We ran harmonic transition-state theory on rev-vdW-DF2 on the dissociation of adsorbed CH3CH2OH into adsorbed CH2CH2OH and H on CH2CHCH2-precovered Ru(0001) (2.9 CH2CHCH2 per nm²) (1.02 nm² cell) (remark: this method missed its lab check on clean surfaces' barriers; any barrier to entering the layer is left out) and found that its log10(s_r) at 300 °C, with s_r the reactive sticking coefficient without blocking by the layer is -5.9.

We ran harmonic transition-state theory on rev-vdW-DF2 on O2* splitting into 2 O* on Ir(211) precovered with 1.6 hfac per nm² (1.82 nm² cell, hfac: hexafluoroacetylacetonate) (remark: this method missed its lab check on clean surfaces' barriers; any barrier to entering the layer is left out) and found that its log10(s_r) at 300 °C, with s_r the reactive sticking coefficient without blocking by the layer is 0.0.

When the surface reaction N2H4(ads) → NH2NH(ads) + H(ads) on Cp-covered Rh(211) (1.7 Cp nm⁻²) (1.78 nm² cell) is calculated with harmonic transition-state theory on optB88-vdW//rev-vdW-DF2 (remark: the same calculation in rev-vdW-DF2 missed its lab check on clean surfaces' barriers; the search may have missed a lower arrangement of the layer; any barrier to entering the layer is left out), the log10(s_r) at 300 °C, with s_r the reactive sticking coefficient without blocking by the layer is 0.0.

We ran harmonic transition-state theory on r²SCAN+rVV10//rev-vdW-DF2 on the reaction Si2H6* → SiH3SiH2* + H* on Mo(321) precovered with 5.4 Si per nm² (1.11 nm² cell) (remark: the same calculation in rev-vdW-DF2 missed its lab check on clean surfaces' barriers) and found that its log10 of the reactive sticking coefficient at 300 °C is 0.0.